Calculated properties

At the HSE level, SnBa4TeI2 (P2/m, #10) shows a computed band gap of 0.1 eV.

At the r²SCAN level, ZnAu2La3 (Cmmm, #65) shows a plasma frequency ω_p of 4.37 eV, a square root of the mean-square Fermi velocity of 5.28 ×10⁵ m/s, an electrical resistivity times electron MFP of 14.6 ×10⁻¹⁶ Ω m², a minimum unscreened plasma frequency of 4.10 eV, a maximum plasma energy ħω_p of 4.64 eV and an electrical resistivity times electron mean free path (ρ·λ) for transport along the best axis of 12.5 ×10⁻¹⁶ Ω m².

At the r2SCAN + SOC level, TcLi5O6 (C2/m, #12) shows a valence-band spin-splitting energy of 0.00 meV, a valence-band spin-splitting coefficient α of 0.00 eV Å, a conduction-band spin splitting Δ_c of 0.00 meV and a linear spin-splitting coefficient of the conduction band of 0.00 eV Å.

At the r2SCAN+rVV10 level, La6SeBr8 (R-3) shows an occupation n_5d per La atom of 2.1, a barycentre of the filled part of the La 5d band referenced to the Fermi energy of -3.16 eV, an occupation n_4f per La atom of 0.2, a barycentre of the filled part of the La 4f band referenced to the Fermi energy of -2.12 eV, an occupation n_4p per Se atom of 4.2 and a barycentre of the filled part of the Se 4p band referenced to the Fermi energy of -4.70 eV.

At the r2SCAN+rVV10 level, CuLuRbTe3 (Cmcm, #63) shows an average Rb Bader charge of 0.79 e, an average Lu Bader charge of 1.77 e, an average Cu Bader charge of 0.18 e and an average Te Bader charge of -0.91 e.

At the r²SCAN level, Al3Rh2Nb (P4/mmm, #123) shows an E_form of -0.9 eV per atom.

According to r²SCAN, PdMgO3 (R3c, #161) has an occupation n_4d per Pd atom of 7.9, a VBM-referenced center of mass of the occupied Pd 4d partial DOS of -3.64 eV, an occupation n_2p per O atom of 5.0 and a VBM-referenced center of mass of the occupied O 2p partial DOS of -2.81 eV.

According to r2SCAN shifted to the HSE06 gap, Na2OHI (P21/m, #11) has an index of refraction at 589 nm for light polarized 8° from the c-axis of 1.77, a refractive index n along [010] at λ = 589 nm of 1.78 and a refractive index at 589 nm for light polarized almost perpendicular to the bc plane of 1.78.

According to r²SCAN, Ga3Mn4Cr2N3 (C2/c, #15) has an atomic volume of 12 Å3/atom.

According to r²SCAN, PtPd3Fe2 (Cmmm, #65) has an atomic volume of 14 Å3/atom.

At the r2SCAN+rVV10 level, ReCsBrCl3 (Ama2, #40) shows an elastic constant C11 of 26.8 GPa, an elastic constant C12 of 15.6 GPa, an elastic constant C13 of 12.2 GPa, an elastic constant C22 of 29.0 GPa, an elastic constant C23 of 11.1 GPa and an elastic constant C33 of 30.5 GPa.

According to r²SCAN, Ir2V3Nb3 (R32, #155) has an elastic constant C11 of 388 GPa, an elastic constant C12 of 159 GPa, an elastic constant C13 of 177 GPa, an elastic constant C33 of 364 GPa, an elastic constant C44 of 136 GPa and an elastic constant C14 of 29.9 GPa.